| Formula | Symmetry | Case | Method | Result |
|---|---|---|---|---|
| Ba₂TiOF₆ | Cc, monoclinic | substitutional Cl on the F site (site 2 of 6), substitution level 1/24 | PET-MAD-S 1.6 (machine-learned potential) | energy of substitution 2.77 eV |
| Ti2Ge | I4/mcm | - | SCAN+rVV10 | mean density of states in a window of roughly ±0.2 eV centred on E_F 0.473 states/eV per atom |
| Hf₅ZrN₄O₆ | Cm, monoclinic | neutral Hf vacancy (site 3 of 5), 32-site supercell | DFT-r2SCAN | calculated max. energy gap near E_F 2.628 eV; calculated occupied-unoccupied gap 0.167 eV |
| Sr4TiCoO8 | Cmmm | neutral Sr vacancy (site 2 of 2), 28-atom cell | r2SCAN+rVV10 | calculated max. energy gap near E_F 0.341 eV; calculated occupied-unoccupied gap 0.195 eV |